Compound	Symmetry	System	Method	Remark	Result
a-InGaZnO4 (cooling rate 3 K/ps)	-	O atom (bonded to 1 In, 2 Ga and 1 Zn; 2.71 Å from the defect) at an O vacancy holding one H (charge -1; as H on metal; the missing O was bonded to 1 In, 1 Ga and 1 Zn; nearest metals In at 1.7 Å, Ga at 1.8 Å, Zn at 2.1 Å, Zn at 2.8 Å and Ga at 3.1 Å)	r²SCAN	not checked against measurements; a learned potential made the glass; metals trap two of the electrons, and in HSE06 such forms are almost never as stable as charge +1; without the cell's charged background, about 0.2 eV higher per unit of positive charge; with the core hole its sign may differ	O 1s BE shift (initial state only) vs. mean O BE of the defect-free film 0.25 eV; O 1s binding energy shift in the initial-state approximation, relative to the same atom without the defect -0.04 eV
amorphous 2:2:1 indium-gallium-zinc oxide	-	O atom (bonded to 2 In and 1 Zn; 3.12 Å from the defect) at interstitial H (charge -1; as a hydroxyl; nearest metals In at 2.5 Å, In at 2.7 Å, Ga at 2.8 Å, In at 2.8 Å and In at 2.9 Å)	r²SCAN	such values missed their lab check; a learned potential made the glass; metals trap two of the electrons, and in HSE06 such forms are almost never as stable as charge +1	electric quadrupole coupling constant C_Q of the O-17 nucleus 5.89 MHz; EFG asymmetry parameter η 0.22
cubic Ru	No. 225	Zr solute atom at an Ru lattice site, coherent TB on (111),	r²SCAN	not checked against measurements	E_seg at the site nearest the fault plane, negative for binding 0.274 eV; E_seg at the most stable site near the fault, negative for binding -0.100 eV
SiH2SiH2 adsorbed on the (010) surface of NiSi with mixed Ni/Si termination (lattice parameters b < a < c)	-	-	rev-vdW-DF2	this method missed its lab check; some starts fell apart, so it may be short-lived	reaction energy of formation from gaseous SiH4 and gaseous H2 -1.48 eV
gas-phase electron–RuO2F2 collision process yielding the RuO2F⁺ fragment ion, a neutral F atom and 2 free electrons	-	-	CCSD(T)//ωB97X-D3(BJ)	not checked against measurements; some of this molecule's thresholds have a large triples correction; a ground state's spin is unsure; spin-contaminated	thermochemical threshold Eth(0 K) 14.10 eV
OH-terminated α-cristobalite SiO2(101) bearing 4.9 single Si–OH groups per square nanometer	-	Br atom (in Br2HHfS; bonded to Hf; one of 2 alike) of the adsorbed product of the step O-HfBr3* + H2S → O-HfBr2(SH)* + HBr (earlier: HfBr4 binds at O-H and loses Br as HBr), 0.61 nm⁻² coverage	r2SCAN on r2SCAN+rVV10 geometries	the product may have lower forms	ground-state Bader charge of Br -0.55 e; Bader charge on Br in the core-hole state, including the charge of the hole 0.14 e; Bader electrons gained by the adsorbate upon core-hole creation (overestimates the charge transfer) 0.14; difference between the highest and lowest initial-state Br 3d5/2 shifts of like atoms 0.29 eV
the gas-phase reaction CoH(CO)4 → Co(CO)4 + H	-	-	ωB97M-V//PBE0-D3(BJ)	not checked against measurements; unsure, as CCSD(T) disagrees	bond dissociation enthalpy, ΔH_298 249.6 kJ mol⁻¹; ΔGr at 298 K and 1 bar 212 kJ mol⁻¹; ΔGr at 500 K and 1 bar 186 kJ mol⁻¹; ΔGr at 700 K and 1 bar 160 kJ mol⁻¹
non-crystalline SiO2 with 1 mol of OH per 6 mol of Si (simulation cell Si36O75H6)	-	reaction Si-O + H2O → Si-OH + H-O of one molecule with one Si-O bond, min. found across such bonds	r2SCAN on r2SCAN+rVV10 geometries	the same calculation in r2SCAN+rVV10 missed its lab check on reaction energies; the glass is a bond-switching model	ΔE_rxn (vs. free molecule + empty glass, negative = favourable) -0.69 eV